DFT results

Compound  Space group  Case  Theory  Remark  Result
WRuAl2  P4/mmm  -  DFT (PBEsol)  -  average DOS within approximately ±0.2 eV of the Fermi level 0.726 states/eV per atom; mean Fermi speed 4.531 10⁵ m/s; C11 289.6 GPa; C12 192.2 GPa; C13 166.7 GPa; C33 255.8 GPa
NbMo  Imma  -  DFT-LDA  -  average DOS within approximately ±0.2 eV of the Fermi level 0.576 states/eV per atom; mean Fermi speed 6.919 10⁵ m/s; modulus of rigidity (Hill average) 89.41 GPa; modulus of elasticity (Hill average) 238.7 GPa; energy per atom referenced to the CsCl-type structure 10.38 meV per atom; isotropic Poisson ratio (VRH) 0.335
BaSrPdAg  Amm2  -1% biaxial strain in the (001) plane  DFT (PBEsol)  -  average DOS within approximately ±0.2 eV of the Fermi level 0.513 states/eV per atom; mean Fermi speed 5.014 10⁵ m/s; energy relative to the unstrained structure 1.063 meV per atom; ⟨σ∥⟩ (tension positive) -0.565 GPa
InGa2AsBi2  I-4m2  -  WC  -  average DOS within approximately ±0.2 eV of the Fermi level 0.124 states/eV per atom
LiZrSe2  P-3m1  +1.5% uniaxial strain along [0001], other dimensions held  WC  -  average DOS within approximately ±0.2 eV of the Fermi level 0.420 states/eV per atom; mean Fermi speed 5.020 10⁵ m/s
MnFe2Si  Fm-3m  -  DFT-LDA  -  average DOS within approximately ±0.2 eV of the Fermi level 1.010 states/eV per atom; mean Fermi speed 1.362 10⁵ m/s; degree of spin polarisation around EF 96.29 %; maximum spin magnetic moment on a single atom 2.287 Bohr magnetons
Al5N2P2As  R3m  -  optB88-vdW  -  average DOS within approximately ±0.2 eV of the Fermi level 0.045 states/eV per atom
NiTi  P21/m  +3.6% shear strain between [100] and [010]  r2SCAN meta-GGA  -  average DOS within approximately ±0.2 eV of the Fermi level 0.511 states/eV per atom; mean Fermi speed 2.632 10⁵ m/s; energy relative to the unstrained structure 5.104 meV per atom; shear component of the stress tensor 3.332 GPa
beta-molybdenum digermanide  -  -2.4% uniaxial strain along [100]  MS-PBEl  -  average DOS within approximately ±0.2 eV of the Fermi level 0.213 states/eV per atom; mean Fermi speed 4.078 10⁵ m/s; energy relative to the unstrained structure 7.929 meV per atom; tension-positive uniaxial stress -6.836 GPa
Zn2RhCu  P4mm  -  WC  -  average DOS within approximately ±0.2 eV of the Fermi level 0.446 states/eV per atom; mean Fermi speed 5.047 10⁵ m/s
Sc2HfPd  P4/mmm  -  optB88-vdW  -  average DOS within approximately ±0.2 eV of the Fermi level 1.128 states/eV per atom; mean Fermi speed 3.086 10⁵ m/s
Fe2CuAl3  P4/mmm  -0.75% uniaxial strain along [110]  DFT (PBEsol)  -  average DOS within approximately ±0.2 eV of the Fermi level 0.801 states/eV per atom; degree of spin polarisation around EF -24.60 %; maximum spin magnetic moment on a single atom 0.186 Bohr magnetons; energy relative to the unstrained structure 0.612 meV per atom; tension-positive uniaxial stress -2.063 GPa
Mg7In  Fm-3m  -  HSE06 hybrid DFT  doubtful: differences from other cells or methods may come from unequal k-meshes, smearings or other settings  average DOS within approximately ±0.2 eV of the Fermi level 0.381 states/eV per atom
YCu2Ga2  I4/mmm  on the lattice of YZn2Ga2  WC  -  average DOS within approximately ±0.2 eV of the Fermi level 0.477 states/eV per atom
RuCo2Ag  P3m1  at 9 GPa  DFT-LDA  -  average DOS within approximately ±0.2 eV of the Fermi level 0.950 states/eV per atom; mean Fermi speed 3.151 10⁵ m/s; degree of spin polarisation around EF -1.79 %; maximum spin magnetic moment on a single atom 1.586 Bohr magnetons
NiAgAl2  R3m  -  vdW-DF2  -  average DOS within approximately ±0.2 eV of the Fermi level 0.494 states/eV per atom; mean Fermi speed 5.450 10⁵ m/s